DFT results

* CdCl2, sheet, two layers, turned 180°, Cl over Cl: HSE06 hybrid DFT computed lowest direct band-gap energy E_dir 4.962 eV
* BiSbSeTe2, 2D form, 180°-twisted bilayer, Te-on-Se stacking: PBE+D3(BJ) computed lowest direct band-gap energy E_dir 0.532 eV
* InGaSeTe, sheet: DFT (PBE) computed lowest direct band-gap energy E_dir 1.747 eV
* ZrSeTe, 2D form, 2L, parallel, top-layer Te over bottom-layer Se: r2SCAN meta-GGA (remark: doubtful: the smearing may have much effect on the result) computed lowest direct band-gap energy E_dir 0.716 eV
* InGaSe2, 2D form, 180°-twisted bilayer, Se-on-In stacking: DFT-LDA computed lowest direct band-gap energy E_dir 1.172 eV
* BiSbSe3, 2D form, 2L, parallel, top-layer Se over bottom-layer Sb: MS2 computed lowest direct band-gap energy E_dir 0.637 eV
* GeBiSbTe4, 2D form, 180°-twisted bilayer, Te-on-Ge stacking: rev-vdW-DF2 (remark: doubtful: the gap is so narrow that the bands may be crossed or inverted) computed lowest direct band-gap energy E_dir 0.087 eV
* InGaTe2, sheet, two layers, parallel, Te over Ga: PBE0+D3(BJ)-ATM computed lowest direct band-gap energy E_dir 2.207 eV
* MoSe2, sheet, two layers, turned 180°, Se over Mo: PBE+D3(BJ) computed lowest direct band-gap energy E_dir 1.503 eV
* InSbSe2Te, sheet, two layers, parallel, Te over a deeper Se: PBE+D3(BJ) (remark: doubtful: the gap is so narrow that the bands may be crossed or inverted) computed lowest direct band-gap energy E_dir 0.525 eV
* BiSbSe2Te, 2D form, bilayer, one layer rotated by 180°, Se directly above Se: PBEsol+D3 computed lowest direct band-gap energy E_dir 0.910 eV
* WS2, 2D form, bilayer, one layer rotated by 180°, S directly above S: rev-vdW-DF2 computed lowest direct band-gap energy E_dir 1.896 eV
* In2S3, sheet, two layers, turned 180°, S over S: HSEsol computed lowest direct band-gap energy E_dir 1.745 eV
* BiSbTe3, sheet: PBEsol+D3(BJ) computed lowest direct band-gap energy E_dir 1.020 eV
* Hf2N2IBr, 2D form, 180°-twisted bilayer, I-on-N stacking: HSE06@PBE computed lowest direct band-gap energy E_dir 2.815 eV
* SnS2, 2D form, parallel bilayer, S-on-S stacking: HSE06+D3(BJ) computed lowest direct band-gap energy E_dir 2.620 eV
* InS, sheet: HSE06@PBE computed lowest direct band-gap energy E_dir 2.791 eV
* SnSSe, 2D form, 2L, parallel, top-layer S over bottom-layer Se: DFT (PBE) computed lowest direct band-gap energy E_dir 1.052 eV
* Sb2Se2Te, 2D form, 180°-twisted bilayer, Se-on-Te stacking: r2SCAN+D3(BJ) computed lowest direct band-gap energy E_dir 0.803 eV
* ZrAsBr, 2D form, 2L, parallel, top-layer As over bottom-layer Br: HSE06@PBE computed lowest direct band-gap energy E_dir 1.964 eV
* BP, sheet: HSE06 hybrid DFT computed lowest direct band-gap energy E_dir 1.345 eV
* GeC, sheet, two layers, turned 180°, C over Ge: HSE06 hybrid DFT computed lowest direct band-gap energy E_dir 2.923 eV
* Y2Te2Se, 2D form, parallel bilayer, Te-on-Te stacking: HSE06 hybrid DFT computed lowest direct band-gap energy E_dir 1.938 eV
* WSeTe, 2D form, bilayer, parallel stacking, Te above a hollow site: HSE06@PBE computed lowest direct band-gap energy E_dir 1.614 eV
* MoSeTe, 2D form, 180°-twisted bilayer, Se-on-Te stacking: HSE06 hybrid DFT computed lowest direct band-gap energy E_dir 1.305 eV
* InGaS2, sheet, two layers, turned 180°, S over a hollow: HSE06 hybrid DFT computed lowest direct band-gap energy E_dir 2.400 eV
* Ga2SeS, sheet, two layers, turned 180°, Se over S: HSE06 hybrid DFT computed lowest direct band-gap energy E_dir 2.816 eV
* HfSe2, 2D form: DFT (PBE) computed lowest direct band-gap energy E_dir 1.464 eV
* ScSbTe3, sheet, two layers, parallel, Te over Sb: HSE06 hybrid DFT (remark: doubtful: the step to a band edge, which was taken from another method's bands, may not hold here) computed lowest direct band-gap energy E_dir 0.319 eV
* Bi2Se2Te, 2D form: HSE06@PBE computed lowest direct band-gap energy E_dir 1.836 eV
* Sb2Se3, 2D form, 2L, parallel, top-layer Se over bottom-layer Sb: PBE0@PBE computed lowest direct band-gap energy E_dir 1.072 eV
* PtSe2, 2D form, 2L, parallel, top-layer Se over bottom-layer Pt: HSE06@PBE computed lowest direct band-gap energy E_dir 1.696 eV